Computed values

With r²SCAN + spin-orbit coupling, we obtain for electrons in Sb2TeSe2 (R-3m) (remark: The undoped crystal's own electrons and holes change the coefficient by 10 μV/K or more up to 10¹⁸ per cm³ at 600 K and up to 10¹⁹ at 900 K, and the second set's often at heavier doping and lower temperature too. Those values hang on the gap, and on giving electrons and holes the same relaxation time. r2SCAN usually makes a gap too narrow. HSE06 gives these bands a gap of 0.50 eV) a peak thermoelectric power factor per relaxation time at 600 K for a thermopower magnitude of 100 μV/K or more of 25 ×10¹⁰ W/(m K² s). With r²SCAN, we obtain for Ta2Co2Au (P4/mbm) an EFG tensor eigenvalue Vzz for Au of 23.1 ×10²¹ V/m², a gold electric field gradient (EFG) asymmetry parameter of 0.00, an Au quadrupolar coupling constant CQ (absolute value) of 305 MHz and a frequency of the uppermost Au NQR line of 153 MHz.